Q: What does WC give for a neutral Co vacancy (next to 11 Co and 1 Ti) in TiCo8 [I4/mmm] (27-atom cell) (remark: doubtful)?
A: The electronic density of states near the Fermi level (within about 0.4 eV) is 1.166 states/eV per atom, the spin polarization ratio near the Fermi energy is -61.77 %, the net μ_spin per cell is 31.94 Bohr magnetons and the largest local magnetic moment (spin contribution) is 1.534 Bohr magnetons.